SCAN+rVV10 gives Nb6IrRh in Pm-3 a formation energy of -0.48 eV per atom.
HISS predicts that GaHf2C in R-3m, no. 166 (uniaxial ε_[11-20] = +1.5%, ε⊥ = 0) has a density of states within about 0.2 eV of the Fermi level of 0.222 states/eV per atom, a mean Fermi velocity of 6.892 10⁵ m/s, an energy relative to the unstrained cell of 3.703 meV/atom and a uniaxial stress, positive in tension of 4.791 GPa.
DFT-HSE06 predicts that YFe2Si2 in Fmmm has a calculated band gap of 0.00 eV.
HSE06+D3 predicts that Al4Te3SeAt4 in P1 (at 1 GPa) has a longest distance from Al to its first shell of neighbours of 2.672 Å and a change in volume of -9.681 %.
WC predicts that Pd2YLa in Amm2, no. 38 (remark: doubtful: it includes the strain energy of another functional's geometry) has a formation energy of -0.83 eV per atom.
DFT-PBEsol predicts that Zn2AgAu2Ca in P-3m1, no. 164 ((0001) in-plane biaxial strain of -1%) has a density of states within about 0.2 eV of the Fermi level of 0.347 states/eV per atom and a mean in-plane stress, positive in tension of -1.527 GPa.
DFT-PBEsol predicts that V3NbTa2C3 in P3m1, no. 156 has a calculated band gap of 0.00 eV.
DFT-PBEsol predicts that MgRb2Cl2Br2 in I4/mmm, no. 139 has a mean electron effective mass of 0.36 electron masses.
DFT-PBEsol gives ThRbCsGeS4 in P2/m, no. 10 a bulk modulus of 43 GPa.
DFT (LDA) predicts that InYAuAg in F-43m has a density of states within about 0.2 eV of the Fermi level of 0.350 states/eV per atom, a shear modulus (Hill average) of 29.36 GPa, a Young's modulus (Hill average) of 80.91 GPa, an elastic constant C11 of 129.2 GPa, an elastic constant C12 of 101.2 GPa and an elastic constant C44 of 47.98 GPa.
DFT-HSE06 predicts that Bi2LaLi3 in P-3m1, no. 164 has a lowest optical phonon at the zone centre (negative if imaginary) of 63.82 cm⁻¹.
r2SCAN+D3(BJ)-ATM+SOC gives Ti4ZnInO2 in P-6m2 (+2.4% biaxial strain in the (10-10) plane) a calculated band gap of 0.00 eV.